DFT results

amorphous silicon oxycarbide with 9% C and no H (modelled as Si42C10O64), one Kr atom, at one cell's bottleneck, in a ring of 12 Si, 1 C and 11 O atoms, centred 2.78 Å from the nearest atom of the undisturbed glass, closest contact Kr to O 2.90 Å by transition-state theory on r²SCAN+rVV10 (remark: not checked against measurements; the glass is a bond-switching model; uncertain by an order of magnitude or more; a real film may be far more permeable) => log10 of that cell's dilute-gas permeability in mol/(m s Pa) at 200 °C -15.0, log10 of that cell's dilute-gas permeability in mol/(m s Pa) at 400 °C -14.6, log10 of that cell's dilute-gas permeability in mol/(m s Pa) at 900 °C -14.3